* AgAu2Sn [Cmc21]: r2SCAN+SOC (remark: doubtful: it includes the strain energy of another functional's geometry) formation energy referenced to the Cmcm phases of Au₃Sn and Ag₃Sn -11.01 meV/atom